Computed values

Q: What does GGA-PBE give for Sm2CrN3 (Immm, No. 71) (no spin)?
A: The density is 8.02 g/cm³ and the states at Fermi level is 0.75 per eV per atom.

Task: estimate the GGA-PBE result for Fe4O4(P2O7) (C2, No. 5).
Answer: density 2.60 g/cm³, energy above competing phases 52 meV/atom and cohesive energy 5.21 eV/atom